| Crystal | Space group | Theory | Result |
|---|---|---|---|
| K2ZnS2 | Ibam | r²SCAN+rVV10 | conduction-band effective mass along c 0.29 m0; electron effective mass along [100] 0.31 m0; conduction-band effective mass along b 0.34 m0 |
| Sr2ScGaO5 | Ima2 | r2SCAN | electron effective mass along [100] 0.40 m0; conduction-band effective mass along c 0.52 m0; conduction-band effective mass along b 0.57 m0 |
| hemimorphite (Zn4Si2O7(OH)2·H2O) | - | r2SCAN | conduction-band effective mass along c 0.42 m0; electron effective mass along [100] 0.44 m0; conduction-band effective mass along b 0.44 m0 |
| C11H7NO6 | P-1 | r²SCAN+rVV10 | effective electron mass along a direction 14° from [010] 2.5 m0; conduction-band effective mass at 17° from the c axis 20 m0; electron mass in a direction 17° away from the perpendicular to the b–c plane 25 m0 |
| Cl2Mn4O7SiTe | P2_1/m, #11 | r²SCAN+U+rVV10 | electron effective mass along [100] 2.4 m0; conduction-band effective mass along b 13 m0; electron effective mass perpendicular to the ab plane 36 m0 |
| Cs3RbCd2Sn2 | Pm | r2SCAN | conduction-band effective mass along b 0.53 m0; me* at 9° from [10−1] 0.56 m0; me* at 6° from [101] 1.0 m0 |
| Rb3YAc2O6 | C2/m | r2SCAN | electron mass in a direction 7° away from the perpendicular to the b–c plane 0.44 m0; conduction-band effective mass along b 0.46 m0; conduction-band effective mass at 7° from the c axis 0.50 m0 |
| Br5Ta | C2/m, #12 | r²SCAN+rVV10 | conduction-band effective mass along b 4.9 m0; conduction-band effective mass at 25° from the normal to the (001) plane 5.8 m0; me* at 7° from [10−1] 12 m0 |